{"compound": "D024 TiPd3", "space_group": "P63/mmc", "method": "v2-sregTM", "density of states within about 0.4 eV of the Fermi level [states/eV per atom]": 0.476}
{"compound": "Zr₆AuBi₂", "space_group": "P31m", "system": "substitutional Hf impurity at the Zr site (11-fold site), 1/18 substitution", "method": "HISS", "density of states within about 0.4 eV of the Fermi level [states/eV per atom]": 0.481}
{"compound": "Hf₄InN₃", "space_group": "P6₃/mmc", "system": "neutral H interstitial defect, calculated in a cell of 48 atoms", "method": "DFT-r2SCAN", "remark": "doubtful", "density of states within about 0.4 eV of the Fermi level [states/eV per atom]": 0.244}
{"compound": "Ir16SiO31", "space_group": "R3", "method": "DFT-HSE06", "density of states within about 0.4 eV of the Fermi level [states/eV per atom]": 0.472}
{"compound": "MoSi2-type Cr₂Al", "system": "substitutional Lu impurity at the Cr site, 1/18 substitution", "method": "MS1", "density of states within about 0.4 eV of the Fermi level [states/eV per atom]": 0.675}
{"compound": "YRu2Zn2C", "space_group": "P4/mmm", "system": "In substituting for Zn, 25% In", "method": "DFT-PBEsol", "density of states within about 0.4 eV of the Fermi level [states/eV per atom]": 0.410}
{"compound": "LiYbW₂O₈", "space_group": "P2/c", "method": "HSE12s", "density of states within about 0.4 eV of the Fermi level [states/eV per atom]": 0.233}
{"compound": "CuAl7", "space_group": "P4/mmm", "system": "Mn substituting for Cu, 1 in 8", "method": "DFT (LDA)", "density of states within about 0.4 eV of the Fermi level [states/eV per atom]": 0.386, "largest spin moment on one atom [μB]": 0.000}
{"compound": "Y2Pt2Bi", "space_group": "P4/mbm", "system": "Hf substituting for Y, 1 in 12", "method": "DFT-HSE06", "remark": "doubtful", "density of states within about 0.4 eV of the Fermi level [states/eV per atom]": 0.323}
{"compound": "Ca₅Pd₄Au", "space_group": "P4/mmm", "method": "DFT-PBEsol", "density of states within about 0.4 eV of the Fermi level [states/eV per atom]": 0.373}
{"compound": "RuIrNi₂Al₄", "space_group": "R3̄m", "system": "neutral Al antisite on the Ir site, calculated in a cell of 32 atoms", "method": "OFR2", "density of states within about 0.4 eV of the Fermi level [states/eV per atom]": 0.459}
{"compound": "Mg₃Y₃IrPt₂", "space_group": "P31m", "system": "neutral Pt vacancy, calculated in a cell of 27 atoms", "method": "v2-sregTM", "density of states within about 0.4 eV of the Fermi level [states/eV per atom]": 0.702}
{"compound": "Ta₃V₃Si₂Ge", "space_group": "P6̄", "method": "DFT-r2SCAN", "density of states within about 0.4 eV of the Fermi level [states/eV per atom]": 0.405, "spin polarisation near the Fermi level [%]": -20.59, "shear modulus (Hill average) [GPa]": 119.5, "Young's modulus (Hill average) [GPa]": 299.6, "largest spin moment on one atom [μB]": 1.263, "energy of mixing from TaVGe and TaVSi in the P-62m structure [meV/atom]": -9.771}
{"compound": "Sc₃Ni₂In₄", "space_group": "P6̄", "system": "neutral Ni antisite on the In site (11-fold site), calculated in a cell of 27 atoms", "method": "DFT-PBEsol", "density of states within about 0.4 eV of the Fermi level [states/eV per atom]": 0.520}
{"compound": "Ti4Ir7Si6", "space_group": "Im-3m", "method": "DFT-r2SCAN", "density of states within about 0.4 eV of the Fermi level [states/eV per atom]": 0.670}
{"compound": "Li₂Ti₂Pt₂AlGa", "space_group": "P4mm", "method": "TM", "density of states within about 0.4 eV of the Fermi level [states/eV per atom]": 0.476}
{"compound": "Sr₂Ti₂O₅", "space_group": "P4/mmm", "method": "SOGGA11", "density of states within about 0.4 eV of the Fermi level [states/eV per atom]": 0.357}
{"compound": "Ca₂Ag₂Zn", "space_group": "C2/m", "method": "DFT-HSE06", "density of states within about 0.4 eV of the Fermi level [states/eV per atom]": 0.438}
{"compound": "AgMnSnSe₄", "space_group": "Imma", "system": "substitutional Cu impurity at the Ag site, 1/4 substitution", "method": "DFT-r2SCAN", "density of states within about 0.4 eV of the Fermi level [states/eV per atom]": 0.302, "spin polarisation near the Fermi level [%]": 69.75, "net spin moment of the cell [μB]": 15.85, "largest spin moment on one atom [μB]": 4.116}
{"compound": "Hf₃TiN₄", "space_group": "P4/mmm", "system": "substitutional C impurity at the N site (next to 2 Hf and 4 Ti), 1/16 substitution", "method": "DFT (LDA)", "density of states within about 0.4 eV of the Fermi level [states/eV per atom]": 0.328}
{"compound": "Y₂Zn₂In", "space_group": "P4/mbm", "system": "neutral Zn antisite on the In site, calculated in a cell of 30 atoms", "method": "DFT (LDA)", "density of states within about 0.4 eV of the Fermi level [states/eV per atom]": 0.816}
{"compound": "Pd2Au2Cu", "space_group": "C2/m", "system": "Cd substituting for Pd (next to 7 Au, 3 Cu and 2 Pd), 25% Cd", "method": "DFT-PBEsol", "density of states within about 0.4 eV of the Fermi level [states/eV per atom]": 0.389}
{"compound": "K₈Na₃Tl₁₃", "space_group": "R3̄m", "system": "neutral interstitial K, calculated in a cell of 24 atoms", "method": "MS0", "remark": "doubtful: the average over energy may be far from the value at the Fermi level itself, and can even change the other way", "density of states within about 0.4 eV of the Fermi level [states/eV per atom]": 0.302}
{"compound": "Ba₄BiSe₂", "space_group": "I4₁/amd", "system": "substitutional Y impurity at the Ba site, 1/16 substitution", "method": "DFT-HSE06", "density of states within about 0.4 eV of the Fermi level [states/eV per atom]": 0.569}